Simulation summary

AgTaS3 (Cmcm, #63) / r²SCAN+SOC (remark: The undoped crystal's own electrons and holes change the coefficient by 10 μV/K or more up to 10¹⁹ per cm³ at 300 K, up to 10²⁰ at 600 K and up to 10²⁰ at 900 K, and the second set's often at heavier doping and lower temperature too. Those values hang on the gap, and on giving electrons and holes the same relaxation time. r2SCAN usually makes a gap too narrow. HSE06 gives these bands a gap of 0.41 eV) / intrinsic S at 300 K 30 uV/K / intrinsic S at 600 K 28 uV/K / intrinsic S at 900 K 27 uV/K
PtSiS (Pca21, #29) / r²SCAN+SOC / Seebeck coefficient along a at zero doping and T = 900 K -271 uV/K / Seebeck coefficient Sb of the undoped material at 900 K -28 uV/K / intrinsic Seebeck coefficient along the c axis at 900 K -340 uV/K
Ag2CdSnTe4 (I-42m) / HSE06+SOC / Seebeck coefficient along a at zero doping and T = 300 K -452 uV/K / Seebeck coefficient along a at zero doping and T = 600 K -234 uV/K / Seebeck coefficient along a at zero doping and T = 900 K -158 uV/K / intrinsic Seebeck coefficient along the c axis at 300 K -464 uV/K / intrinsic Seebeck coefficient along the c axis at 600 K -228 uV/K / intrinsic Seebeck coefficient along the c axis at 900 K -128 uV/K
MgIn2Se2S2 (R-3m, #166) / r²SCAN+SOC / intrinsic S at 900 K -760 uV/K